Computed values

Q: What does optB86b-vdW+SOC give for Mn2PtGe in P4/mmm (-3.6% uniaxial strain along [100], other dimensions held)?
A: The computed bandgap energy is 0.00 eV.

Q: What does HISS give for chalcopyrite CuInS2 in I-42d?
A: The computed bandgap energy is 1.69 eV.
Experimentally, CuInS2 (I-42d) has a band gap of 1.53 eV (bulk).

Q: What does HSE06 hybrid DFT give for NaCl-type WN?
A: The computed bandgap energy is 0.00 eV.

Task: estimate the DFT-LDA result for BaSr2Y in P4/mmm.
Answer: computed bandgap energy 0.00 eV

Task: estimate the GW (G0W0@r2SCAN) result for Mg2HgZn3S6 in P3m1.
Answer: computed bandgap energy 2.18 eV

Q: What does HSE06 hybrid DFT give for LiBa4CuC2O10 in I-42m (+0.75% uniaxial strain along [100])?
A: The computed bandgap energy is 2.77 eV.

Task: estimate the PBEsol+D3 result for CuC4N3 in Ima2.
Answer: computed bandgap energy 2.77 eV

Task: estimate the rSCAN result for K2SCl6 in Fm-3m.
Answer: computed bandgap energy 2.39 eV

Task: estimate the ωB97X result for ordered Mg0.5Zn0.5Se in R-3m.
Answer: computed bandgap energy 5.53 eV

Task: estimate the HSE06 hybrid DFT result for SrTaNO2 in I4cm.
Answer: computed bandgap energy 2.83 eV
Measurements on SrTaNO2 (perovskite, I4/mcm) find an optical gap of 2.1 eV (powder, from absorption onset wavelength, diffuse reflectance).

Task: estimate the DD-r2SCANH result for KNaPbHgCl6 in R3.
Answer: computed bandgap energy 4.35 eV

Task: estimate the HSE06 hybrid DFT result for Ba2MgAgAu4Zn4 in C2/m.
Answer: computed bandgap energy 0.00 eV